First-principles data

Pb6TeS2Se3 (space group Cm) by DFT-r2SCAN -> formation energy -0.59 eV per atom
VAlBi (space group P3_112) by PET-OMat-S (machine-learned potential) -> formation energy 0.26 eV per atom
SnSi11 (space group Cm) by PET-OMAD-S (machine-learned potential) -> formation energy 0.05 eV per atom
RuRh5 (space group C2/m) by DFT-PBE (remark: doubtful: it includes the strain energy of another functional's geometry) -> formation energy 0.02 eV per atom